Simulation summary

## ordered Cs0.5Rb0.5AuClF2 (space group Cm, #8)
HSEsol+SOC results
calculated band-gap energy: 2.90 eV

## Co4AsP3SeS3 (space group R3, #146)
GW (G0W0 from HSE06) results
calculated band-gap energy: 2.39 eV

## Ga3Ge (space group Fm-3m, #225)
HSE03 results
calculated band-gap energy: 0.00 eV

## PbSn2ZnS4 (space group Cm, #8), (100) biaxial strain, ε = +3%
HSE results
calculated band-gap energy: 1.86 eV

## VNbW2C2 (space group Pm, #6)
HSE results
calculated band-gap energy: 0.00 eV

## Zn2LaCu (space group F-43m)
HSE results
calculated band-gap energy: 0.00 eV

## NbCoSi (space group F-43m)
DFT-LDA results
calculated band-gap energy: 0.81 eV

## In5AlP6 (space group P3m1, #156), lattice fixed to that of In5AlAs6
HISS results
calculated band-gap energy: 1.56 eV

## BaN6 (space group P21/m, #11)
HSEsol+SOC results
calculated band-gap energy: 5.09 eV

## Ir2CuZn (space group P4mm, #99), +1.5% strain along the [100] axis, no transverse cell relaxation
HSE results
calculated band-gap energy: 0.00 eV

## zinc-blende BeS, (110) biaxial strain, ε = +1%
QSGW results
calculated band-gap energy: 4.96 eV
experiment: unstrained BeS (F-43m): band gap 5.5 eV

## LuScO2S (space group P4mm, #99)
TASK results
calculated band-gap energy: 4.41 eV